First-principles data

compound	case	theory	remark	barrier to jump into a neighbouring Mo vacancy [eV]
Pd_Mo in a-MoN	mean value over the sites sampled	PBEsol on r2SCAN geometries	not checked against measurements; a learned potential made the glass; sites were chosen for an easy hop of the host's atom	0.30